## TbPdTl in P-62m
DFT-r2SCAN results
remark: 4f moments left out
magnetic moment per atom: 0.00 μB/atom

## NbCoB2 in Pnma
DFT-r2SCAN results
bulk modulus B0: 277 GPa